| Formula | Space group | Case | Functional | Remark | Result |
|---|---|---|---|---|---|
| Nb<sub>4</sub>N<sub>3</sub> | I4/mmm | Ta dissolved, rich limits from the elemental reference phases or the onset of spontaneous vacancy formation, neglecting secondary compound phases | r2SCAN | not checked against measurements | activation energy for interstitial diffusion at equilibrium under Nb-rich conditions, referenced to the most stable site 8.98 eV; activation energy for interstitial diffusion at equilibrium under N-rich conditions, referenced to the most stable site 10.61 eV |
| vanadium nitride | P-6m2 | Mn dissolved, rich limits from the elemental reference phases or the onset of spontaneous vacancy formation, neglecting secondary compound phases | RPBE on r²SCAN geometries | not checked against measurements; this route is in doubt | activation energy for interstitial diffusion at equilibrium under V-rich conditions, referenced to the most stable site 7.20 eV; activation energy for interstitial diffusion at equilibrium under N-rich conditions, referenced to the most stable site 9.15 eV |
| Ta2N | P-31m | dissolved Os, rich limits set by the pure elements or spontaneous vacancies, ignoring other compounds | RPBE on r²SCAN geometries | not checked against measurements | activation energy for interstitial diffusion at equilibrium under Ta-rich conditions, referenced to the most stable site 5.43 eV; activation energy for interstitial diffusion at equilibrium under N-rich conditions, referenced to the most stable site 6.60 eV |
| nickel disilicide | Fm-3m | Pd dissolved, rich limits from the elemental reference phases or the onset of spontaneous vacancy formation, neglecting secondary compound phases | r2SCAN | not checked against measurements | activation energy for interstitial diffusion at equilibrium under Ni-rich conditions, referenced to the most stable site 4.74 eV; activation energy for interstitial diffusion at equilibrium under Si-rich conditions, referenced to the most stable site 4.57 eV |
| tungsten carbide | P-6m2 | Os dissolved, rich limits from the elemental reference phases or the onset of spontaneous vacancy formation, neglecting secondary compound phases | r2SCAN | not checked against measurements | activation energy for interstitial diffusion at equilibrium under W-rich conditions, referenced to the most stable site 11.91 eV; activation energy for interstitial diffusion at equilibrium under C-rich conditions, referenced to the most stable site 12.38 eV |
| Ta<sub>4</sub>N<sub>5</sub> | I4/m | Ca dissolved, rich limits from the elemental reference phases or the onset of spontaneous vacancy formation, neglecting secondary compound phases | r2SCAN | not checked against measurements | activation energy for interstitial diffusion at equilibrium under Ta-rich conditions, referenced to the most stable site 5.04 eV; activation energy for interstitial diffusion at equilibrium under N-rich conditions, referenced to the most stable site 6.89 eV |
| TaN | P-62m | dissolved Zn, rich limits set by the pure elements or spontaneous vacancies, ignoring other compounds | PBEsol on r²SCAN geometries | not checked against measurements; may not be converged with the cell's size; this route is in doubt | activation energy for interstitial diffusion at equilibrium under Ta-rich conditions, referenced to the most stable site 7.17 eV; activation energy for interstitial diffusion at equilibrium under N-rich conditions, referenced to the most stable site 9.85 eV |
| hafnium carbide | Fm-3m | Rh dissolved, rich limits from the elemental reference phases or the onset of spontaneous vacancy formation, neglecting secondary compound phases | optB86b-vdW on r²SCAN geometries | not checked against measurements | activation energy for interstitial diffusion at equilibrium under Hf-rich conditions, referenced to the most stable site 5.44 eV; activation energy for interstitial diffusion at equilibrium under C-rich conditions, referenced to the most stable site 6.54 eV |
| trinickel silicide | Pm-3m | Re dissolved, rich limits from the elemental reference phases or the onset of spontaneous vacancy formation, neglecting secondary compound phases | r2SCAN | not checked against measurements | activation energy for interstitial diffusion at equilibrium under Ni-rich conditions, referenced to the most stable site 5.81 eV; activation energy for interstitial diffusion at equilibrium under Si-rich conditions, referenced to the most stable site 5.40 eV |
| molybdenum monocarbide | P-6m2 | Si dissolved, rich limits from the elemental reference phases or the onset of spontaneous vacancy formation, neglecting secondary compound phases | RPBE on r²SCAN geometries | not checked against measurements | activation energy for interstitial diffusion at equilibrium under Mo-rich conditions, referenced to the most stable site 3.99 eV; activation energy for interstitial diffusion at equilibrium under C-rich conditions, referenced to the most stable site 3.62 eV |
| WN | Pm-3m | dissolved Zr, rich limits set by the pure elements or spontaneous vacancies, ignoring other compounds | r2SCAN | not checked against measurements; this route is in doubt | activation energy for interstitial diffusion at equilibrium under W-rich conditions, referenced to the most stable site 6.35 eV; activation energy for interstitial diffusion at equilibrium under N-rich conditions, referenced to the most stable site 7.16 eV |
| Ta2C | P-3m1 | dissolved In, rich limits set by the pure elements or spontaneous vacancies, ignoring other compounds | optB86b-vdW on r²SCAN geometries | not checked against measurements | activation energy for interstitial diffusion at equilibrium under Ta-rich conditions, referenced to the most stable site 8.30 eV; activation energy for interstitial diffusion at equilibrium under C-rich conditions, referenced to the most stable site 9.30 eV |